Calculated properties

| compound | symmetry | case | method | remark | result |
|---|---|---|---|---|---|
| Ga5AlN6 | P3m1 | +1% uniaxial strain along [11-20], other dimensions held | MACE-MPA-0 (machine-learned potential) | - | strain-induced change in total energy 1.111 meV per atom; σ (uniaxial, tension positive) 3.082 GPa |
| Sr2PdO3 | Immm | +1% uniaxial strain along [001] | DFT (PBEsol) | - | strain-induced change in total energy 0.994 meV per atom; σ (uniaxial, tension positive) 2.262 GPa |
| Mg4As2O9 | P-3c1 | -1.2% biaxial strain in the (0001) plane | r2SCAN meta-GGA | doubtful: it includes the strain energy of another functional's geometry | strain-induced change in total energy -4.142 meV per atom |
| GePbCSn | P3m1 | +3% biaxial strain in the (0001) plane, other dimensions held | DFT (PBEsol) | - | strain-induced change in total energy 17.42 meV per atom; average in-plane normal stress (+ tensile, − compressive) 3.914 GPa |
| GaAl3B2As6 | Cm | -1% biaxial strain in the (001) plane | PET-OMat-S (machine-learned potential) | - | strain-induced change in total energy 1.942 meV per atom; average in-plane normal stress (+ tensile, − compressive) -1.597 GPa |
| gray antimony (Sb) | - | -1% biaxial strain in the (10-10) plane | vdW-DF-C09 | - | strain-induced change in total energy 0.824 meV per atom; average in-plane normal stress (+ tensile, − compressive) -0.632 GPa |
| La2ScAlO6 | I4/m | +0.5% biaxial strain in the (100) plane | PET-MAD-S 1.6 (machine-learned potential) | - | strain-induced change in total energy 0.687 meV per atom; average in-plane normal stress (+ tensile, − compressive) 1.797 GPa |
| BiAsO4 | I41/a | +2% biaxial strain in the (001) plane | PET-MAD-S 1.6+D3(BJ) (machine-learned potential) | - | strain-induced change in total energy 7.765 meV per atom; average in-plane normal stress (+ tensile, − compressive) 4.892 GPa |
| Rh5B4 | P63/mmc | -0.5% uniaxial strain along [11-20] | PET-OMAD-S (machine-learned potential) | - | strain-induced change in total energy 0.180 meV per atom; σ (uniaxial, tension positive) -1.088 GPa |
| Na3PaF8 | I4/mmm | +2.4% uniaxial strain along [001] | SevenNet-l3i5 (machine-learned potential) | - | strain-induced change in total energy 1.972 meV per atom; σ (uniaxial, tension positive) 1.874 GPa |
| Pt2Ni2SiGe3 | Pm | +1.12% shear strain between [001] and [010] | MACE-MPA-0 (machine-learned potential) | - | strain-induced change in total energy 0.263 meV per atom; σ_shear 0.502 GPa |
| Y2Sc2Al3N7 | R-3m | +3.6% shear strain between [1-100] and [0001] | DFT (PBE) | - | strain-induced change in total energy 5.440 meV per atom; σ_shear 4.344 GPa |
| Au4InBi | R3 | -4.5% biaxial strain in the (0001) plane, other dimensions held | PET-OMat-S+D3(BJ) (machine-learned potential) | - | strain-induced change in total energy 70.27 meV per atom; average in-plane normal stress (+ tensile, − compressive) -13.88 GPa |
| tetragonal ZrO2 | - | +2% uniaxial strain along [110] | MACE-MPA-0 (machine-learned potential) | - | strain-induced change in total energy 5.555 meV per atom; σ (uniaxial, tension positive) 7.552 GPa |
| InGa2AlP4 | Pm | +1.5% biaxial strain in the (010) plane, other dimensions held | GFN1-xTB (tight binding) | - | strain-induced change in total energy 5.208 meV per atom; average in-plane normal stress (+ tensile, − compressive) 2.354 GPa |
| Au2ZnSnTe4 | I-42m | +3.38% shear strain between [110] and [001] | MACE-MPA-0 (machine-learned potential) | - | strain-induced change in total energy 1.526 meV per atom; σ_shear 0.445 GPa |
| rutile SnO2 | P42/mnm | +2% biaxial strain in the (001) plane | DFT (PBE) | - | strain-induced change in total energy 7.338 meV per atom; average in-plane normal stress (+ tensile, − compressive) 4.384 GPa |
| hexagonal-diamond Ge | P63/mmc | -0.5% uniaxial strain along [11-20] | DFT-LDA | - | strain-induced change in total energy 0.228 meV per atom; σ (uniaxial, tension positive) -0.700 GPa |
| LuAuGe | P63mc | -0.75% uniaxial strain along [11-20] | DFT (PBE) | - | strain-induced change in total energy 0.352 meV per atom; σ (uniaxial, tension positive) -0.707 GPa |
| Mo2TeS3 | Cm | +1% uniaxial strain along [001] | CHGNet 0.3.0+D3(BJ) (machine-learned potential) | - | strain-induced change in total energy 0.654 meV per atom; σ (uniaxial, tension positive) 1.102 GPa |
| Co2PtNi2 | R3m | +3.6% biaxial strain in the (11-20) plane, other dimensions held | EAM (force field) | - | strain-induced change in total energy 35.15 meV per atom; average in-plane normal stress (+ tensile, − compressive) 12.13 GPa |
| TaCo6Ge6 | P6/mmm | -1% uniaxial strain along [1-100] | MACE-MPA-0 (machine-learned potential) | - | strain-induced change in total energy 0.925 meV per atom; σ (uniaxial, tension positive) -2.287 GPa |
| Hf3TiAl2C2 | P3m1 | +1.5% biaxial strain in the (10-10) plane | PET-MAD-S 1.6 (machine-learned potential) | - | strain-induced change in total energy 6.701 meV per atom; average in-plane normal stress (+ tensile, − compressive) 4.412 GPa |
| Pb8Se7Te | C2/m | +1% biaxial strain in the (100) plane | r2SCAN meta-GGA | - | strain-induced change in total energy 1.286 meV per atom; average in-plane normal stress (+ tensile, − compressive) 0.703 GPa |
| 14H-SiC | - | -0.8% uniaxial strain along [11-20] | DFT (PBEsol) | - | strain-induced change in total energy 0.984 meV per atom; σ (uniaxial, tension positive) -3.779 GPa |
| TiCr3Al2C2 | P3m1 | +1.2% uniaxial strain along [11-20] | PET-OMAD-S (machine-learned potential) | - | strain-induced change in total energy 1.290 meV per atom; σ (uniaxial, tension positive) 2.929 GPa |
| HfZrN2 | P4/nmm | +1.2% shear strain between [100] and [001] | MACE-MPA-0 (machine-learned potential) | - | strain-induced change in total energy 0.555 meV per atom; σ_shear 1.238 GPa |
| Li5TaO5 | C2/m | -1.6% uniaxial strain along [100] | rSCAN | - | strain-induced change in total energy 1.402 meV per atom; σ (uniaxial, tension positive) -2.603 GPa |
| AuCuGe2 | P-3m1 | -1% biaxial strain in the (10-10) plane | PET-MAD-S 1.6 (machine-learned potential) | - | strain-induced change in total energy 1.486 meV per atom; average in-plane normal stress (+ tensile, − compressive) -1.334 GPa |
| Cr2TeO6 | P42/mnm | +1.5% biaxial strain in the (001) plane, other dimensions held | MACE-MPA-0 (machine-learned potential) | not the ground state | strain-induced change in total energy 5.828 meV per atom; average in-plane normal stress (+ tensile, − compressive) 5.507 GPa |
| NaCdSb | Pnma | +1.6% biaxial strain in the (001) plane, other dimensions held | MACE-MPA-0 (machine-learned potential) | - | strain-induced change in total energy 3.056 meV per atom; average in-plane normal stress (+ tensile, − compressive) 1.081 GPa |
| HfZr2TiO8 | P2 | +0.75% shear strain between [010] and [001] | DFT (PBEsol) | - | strain-induced change in total energy 0.103 meV per atom; σ_shear 0.331 GPa |